Simulation summary

According to LAK, intermetallic HfNi4Pt [F-43m, cubic] (remark: doubtful: it includes the strain energy of another functional's geometry) has a heat of formation of -0.4 eV per atom.
At the r²SCAN level, intermetallic Nb4CoIr3 [I4/mmm, tetragonal] shows a heat of formation of -0.4 eV per atom.
According to GGA-PBEsol, zirconium titanium carbide (Zr2TiC3) [Immm, orthorhombic] has a heat of formation of -0.9 eV per atom.
At the GGA-PBEsol level, KAlS2 [C2/c] shows a heat of formation of -1.3 eV per atom.